Crystal & Symmetry & System & Functional & Result \\
\hline
Cu3 Fe1 & I4/mmm & constrained to the FeIr3 lattice & PBEsol & net spin moment 0.8 μB/atom \\
Cd1 Co4 Pt5 & P4/mmm & - & LDA & volume 13 Å³/atom \\
Cu3 Mn1 Ti4 & P4/mmm & - & LDA & net spin moment 0.0 μB/atom \\
Cd2 Hg4 S3 Se3 & P3m1 & +3.6% biaxial (0001) strain at constant perpendicular cell length & HSE06 & calculated band gap 0.3 eV \\